Simulation summary

- CaSn2Te3 (P4/mmm): HSE06 theoretical bandgap 0.47 eV
- AsNaTe (R-3): r2SCAN rigidity modulus 7 GPa, elastic modulus 18 GPa
- AlCsSb4Sn2Ti9 (P-6m2): r2SCAN+rVV10 calculated density 5.51 g/cm^3, energy above the convex hull of competing phases 196 meV per atom, E_coh per atom 4.30 eV/atom, total density of states (TDOS) at EF 0.70 per eV per atom
- Pd5Sb (C2/m): r2SCAN cell volume per atom 15.9 Å^3/atom
- AsBi8In3IrO28Ta3 (P1): HSE06 theoretical bandgap 2.39 eV
- GeO4RbY (Pnma), (010) slab: r2SCAN+rVV10 IP 5.57 eV
- HfN2Tm (R-3m), (10-17) slab: PBEsol surface energy γ 2.05 J m⁻²
- LiMo8Ni7O32 (P2): r2SCAN (remark: the magnetic order is undecided) highest magnetic moment on any atom 1.63 Bohr magnetons, μ0M 0.12 T, absolute spin polarisation at the Fermi level 46 %, lowest energy among non-FM spin configurations, referenced to FM -2 meV per magnetic atom
- KTe2Y (R-3m): HSE06 theoretical bandgap 1.97 eV
- GaKP2Zn (I-4m2): r2SCAN calculated density 3.56 g/cm^3, energy above the convex hull of competing phases 85 meV per atom, E_coh per atom 2.87 eV/atom
- BaCdTe2 (Pnma): r2SCAN cell volume per atom 37.8 Å^3/atom
- CaAl4SnSi4O16 (P-3): r2SCAN+rVV10 rigidity modulus 45 GPa, elastic modulus 118 GPa
- YbSiAs2 (I-42d): r2SCAN calculated density 6.22 g/cm^3, E_coh per atom 3.76 eV/atom
- Cu3Ir2 (P4/nmm): r2SCAN cell volume per atom 12.6 Å^3/atom
- Co5Fe2Na2Ni3P6 (P-4m2): r2SCAN highest magnetic moment on any atom 1.73 Bohr magnetons, μ0M 0.00 T, absolute spin polarisation at the Fermi level 0.00 %
- As10Cs3Ga13 (R-3): r2SCAN+rVV10, with faces that a learned potential relaxed and DFT didn't energy of formation of a 5 nm nanocrystal based on surface slabs optimised with an ML potential instead of DFT -0.284 eV/atom
- ZrTiO4 (P2/c): r2SCAN area-weighted mean surface energy from the Wulff construction 1.05 J m⁻², relative area of the most exposed facet family in the Wulff construction 38 %, flatness of the equilibrium crystal habit 1.49, crystal elongation from the Wulff construction 1.34, sphericity (Wulff construction) 0.86, E_f of a 5 nm nanoparticle -3.433 eV/atom
- palladous chloride (Pnnm): HSE06 theoretical bandgap 2.71 eV
- Ag3In13Ni6Zn2 (P3m1), (0001) slab, slab: large: BEEF-vdW, on RPBE's structures (remark: relaxed again to a volume 8% larger than its try's) E_ads(C) from BEEF-vdW 4.11 eV, BEEF-vdW adsorption energy of CH3 0.83 eV, difference in adsorption energies (C minus CH3) at the BEEF-vdW level 3.28 eV
- Hf9C4N6 (C2/c): r2SCAN net spin moment 0.00 μB/atom
- In2O4Sn (Fd-3m): r2SCAN net spin moment 0.00 μB/atom
- Ba3Ga2O12Sb2Sr (Pn-3m): r2SCAN formation enthalpy -2.43 eV/atom
- Ge4Ti5 (Pnma), (101) slab: r2SCAN surface energy γ 1.70 J m⁻²
- AlSb (P42/mnm), (301) surface: r2SCAN surface energy γ 0.52 J m⁻²